First-principles data

1. Al2VTaSc2As2 (Pm), pressure: 1.5 GPa: PBEsol longest V–neighbour distance in the first coordination sphere 2.875 angstrom, volume change -1.203 %
2. MgZnSi2O6 (Cm), on the lattice of MgZnGe2O6: PBEsol electron band mass 0.36 mₑ
3. ordered Hg0.5Zn0.5S (R3m), pressure: 4 GPa: PBEsol theoretical band-gap energy 0.3 eV
4. Sc2YLaO6 (P-3m1), under biaxial strain of -0.5% in the (0001) plane: PBE theoretical band-gap energy 3.2 eV
5. Cd2SSe (P3m1), P3m1 order with 50% unlike pairs: r2SCAN (remark: doubtful: it includes the strain energy of another functional's geometry) total energy with respect to the P3m1 configuration with 33% unlike-atom pairs 0.311 meV per atom
6. ZrCu (Pm-3m): RPBE (remark: doubtful) largest local spin magnetic moment μ_spin 0.002 Bohr magnetons
7. ordered In0.75Ga0.25N (Pm): r²SCAN+SOC bulk modulus B 150 GPa
8. ZrSi5Ge6 (Pmm2): PBEsol density of electronic states g(E) within roughly 0.4 eV on either side of the Fermi level 0.178 states/eV per atom